DFT results

formula; space group; method; average volume per atom [Å³/atom]
Mo4S5Se3; Cm; r2SCAN+D3(BJ); 18.9